{"compound": "Ge2SeS", "system": "free-standing 2D crystal", "method": "SCAN", "remark": "doubtful: it includes the strain energy of another functional's geometry", "energy of mixing from GeSe and GeS as such sheets [meV/atom]": 3.200}